{"formula": "NiRhTe4", "sg": "C2/m, no. 12", "xc": "r2SCAN+rVV10", "interband ε2 (3 eV)": 10, "interband ε2 (5 eV)": 5.5}
{"formula": "Y3Mg2Zr2", "sg": "Cmmm, no. 65", "xc": "r²SCAN", "interband ε2 (3 eV)": 13, "interband ε2 (5 eV)": 4.9}
{"formula": "Y5RhZn4", "sg": "P4/mmm, no. 123", "xc": "r²SCAN", "interband ε2 (3 eV)": 12, "interband ε2 (5 eV)": 6.9}
{"formula": "Fe4Ni3Si", "sg": "Immm", "xc": "r²SCAN", "interband ε2 (3 eV)": 14, "interband ε2 (5 eV)": 6.5}
{"formula": "Sr3GaAlSi2", "sg": "Imm2, no. 44", "xc": "r²SCAN", "interband ε2 (3 eV)": 13, "interband ε2 (5 eV)": 5.9}
{"formula": "Y2Pd3GaAl4", "sg": "P-4m2, no. 115", "xc": "r²SCAN", "interband ε2 (3 eV)": 8.4, "interband ε2 (5 eV)": 7.6}
{"formula": "Nb4Pt", "sg": "C2/m, no. 12", "xc": "r²SCAN", "interband ε2 (0.5 eV)": 108, "interband ε2 (0.75 eV)": 93, "interband ε2 (1 eV)": 71, "interband ε2 (1.25 eV)": 52, "interband ε2 (1.5 eV)": 43, "interband ε2 (2 eV)": 31}
{"formula": "La2NiAg2", "sg": "C2/m, no. 12", "xc": "r²SCAN", "interband ε2 (3 eV)": 10, "interband ε2 (5 eV)": 4.0}
{"formula": "SrIn4Ge2", "sg": "Cmmm, no. 65", "xc": "r²SCAN", "interband ε2 (3 eV)": 13, "interband ε2 (5 eV)": 3.3}
{"formula": "LaPt4Si12", "sg": "Im-3", "xc": "r²SCAN", "interband ε2 (3 eV)": 17, "interband ε2 (5 eV)": 9.5}
{"formula": "Zr2AlGe", "sg": "P2_1/m, no. 11", "xc": "r²SCAN", "interband ε2 (0.5 eV)": 26, "interband ε2 (0.75 eV)": 24, "interband ε2 (1 eV)": 21, "interband ε2 (1.25 eV)": 21, "interband ε2 (1.5 eV)": 20, "interband ε2 (2 eV)": 18}
{"formula": "zinc-blende HgTe", "xc": "r2SCAN+rVV10", "interband ε2 (0.5 eV)": 4.3, "interband ε2 (0.75 eV)": 4.3, "interband ε2 (1 eV)": 4.5, "interband ε2 (1.25 eV)": 5.1, "interband ε2 (1.5 eV)": 6.4, "interband ε2 (2 eV)": 14}
{"formula": "YSc2Cu2", "sg": "Cmcm", "xc": "r²SCAN", "interband ε2 (0.5 eV)": 75, "interband ε2 (0.75 eV)": 54, "interband ε2 (1 eV)": 28, "interband ε2 (1.25 eV)": 17, "interband ε2 (1.5 eV)": 14, "interband ε2 (2 eV)": 11}
{"formula": "SrNb6Sn6", "sg": "P6/mmm", "xc": "r²SCAN", "interband ε2 (0.5 eV)": 51, "interband ε2 (0.75 eV)": 55, "interband ε2 (1 eV)": 37, "interband ε2 (1.25 eV)": 28, "interband ε2 (1.5 eV)": 25, "interband ε2 (2 eV)": 18}
{"formula": "CoNiPd6", "sg": "P4/mmm", "xc": "r²SCAN", "interband ε2 (3 eV)": 11, "interband ε2 (5 eV)": 5.1}
{"formula": "Ti2TaGe2", "sg": "P4/mbm, no. 127", "xc": "r²SCAN", "interband ε2 (3 eV)": 15, "interband ε2 (5 eV)": 10}
{"formula": "La3Ni", "sg": "Pnma, no. 62", "xc": "r²SCAN", "interband ε2 (0.5 eV)": 108, "interband ε2 (0.75 eV)": 76, "interband ε2 (1 eV)": 52, "interband ε2 (1.25 eV)": 39, "interband ε2 (1.5 eV)": 29, "interband ε2 (2 eV)": 22}
{"formula": "ScZr2InC", "sg": "P4/mmm, no. 123", "xc": "r²SCAN", "interband ε2 (3 eV)": 17, "interband ε2 (5 eV)": 8.2}
{"formula": "PdAg8Au3", "sg": "P2/m, no. 10", "xc": "r²SCAN", "interband ε2 (3 eV)": 5.0, "interband ε2 (5 eV)": 4.4}
{"formula": "Cu5Au4", "sg": "P-1, no. 2", "xc": "r²SCAN", "interband ε2 (3 eV)": 7.2, "interband ε2 (5 eV)": 4.9}
{"formula": "Hf2ZnIn", "sg": "P4/mmm, no. 123", "xc": "r²SCAN", "interband ε2 (0.5 eV)": 67, "interband ε2 (0.75 eV)": 40, "interband ε2 (1 eV)": 21, "interband ε2 (1.25 eV)": 19, "interband ε2 (1.5 eV)": 16, "interband ε2 (2 eV)": 16}
{"formula": "LiBa2Ag4Al5", "sg": "Amm2", "xc": "r²SCAN", "interband ε2 (3 eV)": 12, "interband ε2 (5 eV)": 4.6}
{"formula": "Zr3PbO", "sg": "Cmcm, no. 63", "xc": "r²SCAN", "interband ε2 (3 eV)": 14, "interband ε2 (5 eV)": 8.3}
{"formula": "Zr2CoAl3", "sg": "P6_3/mmc, no. 194", "xc": "r²SCAN", "interband ε2 (3 eV)": 15, "interband ε2 (5 eV)": 9.3}
{"formula": "CaNiGaSi", "sg": "R3m", "xc": "r²SCAN", "interband ε2 (3 eV)": 8.2, "interband ε2 (5 eV)": 7.5}
{"formula": "Mo3Co2N", "sg": "P4132", "xc": "r²SCAN", "interband ε2 (0.5 eV)": 98, "interband ε2 (0.75 eV)": 77, "interband ε2 (1 eV)": 64, "interband ε2 (1.25 eV)": 47, "interband ε2 (1.5 eV)": 43, "interband ε2 (2 eV)": 37}
{"formula": "Cu2NiAl", "sg": "P4/mmm, no. 123", "xc": "r²SCAN", "interband ε2 (3 eV)": 12, "interband ε2 (5 eV)": 7.5}
{"formula": "Mg3Ag2Ga3", "sg": "Cmcm, no. 63", "xc": "r²SCAN", "interband ε2 (0.5 eV)": 130, "interband ε2 (0.75 eV)": 73, "interband ε2 (1 eV)": 43, "interband ε2 (1.25 eV)": 34, "interband ε2 (1.5 eV)": 27, "interband ε2 (2 eV)": 22}
{"formula": "Zr2NiPdCu2Ga2", "sg": "P-4m2, no. 115", "xc": "r²SCAN", "interband ε2 (3 eV)": 14, "interband ε2 (5 eV)": 12}
{"formula": "Zr2Ni9Ge", "sg": "P4/mmm, no. 123", "xc": "r²SCAN", "interband ε2 (3 eV)": 20, "interband ε2 (5 eV)": 7.4}
{"formula": "CaYAu5Ga2", "sg": "P4/mmm, no. 123", "xc": "r²SCAN", "interband ε2 (0.5 eV)": 114, "interband ε2 (0.75 eV)": 56, "interband ε2 (1 eV)": 30, "interband ε2 (1.25 eV)": 21, "interband ε2 (1.5 eV)": 20, "interband ε2 (2 eV)": 18}
{"formula": "Zr3AuN", "sg": "Pm-3m, no. 221", "xc": "r²SCAN", "interband ε2 (3 eV)": 12, "interband ε2 (5 eV)": 7.2}